DFT results

Task: estimate the RPBE on rescaled rev-vdW-DF2 geometries result for Cu in place of one Co atom 0.7 Å below the Si-terminated CoSi2(111) surface (remark: the same calculation in rev-vdW-DF2 missed its lab check on pure metals; the thin clean slab is slightly more stable with its upper planes slid).
Answer: reaction energy for substituting Cu for Co, consuming solid Cu and forming ferromagnetic solid Co 0.92 eV and energy of segregation from the corresponding site 3.8 Å deep to this site (negative if favorable) -0.46 eV